Calculated properties

Crystal & Case & Functional & Remark & net number of Ru atoms deposited per unit area per cycle at 100 °C [atoms/nm²] \\
\hline
Ru(chd)(CO)$_{3}$/CH$_{3}$OH thermal ALD process for Ru on Ru(10$\bar{1}$1) & doses: 10 Pa for 2 s then 100 Pa for 10 s, with 5 s purges, chd: 1,3-cyclohexadiene & a mean-field microkinetic model on RPBE//rev-vdW-DF2 (worse than guessing on published processes) & this model missed its lab check; the precursor already loosens a ligand as it lands; the model has no sink for the precursor's carbon, so any that stays limits growth; unlimited, CVD-like growth from an endless supply of gas & 17 \\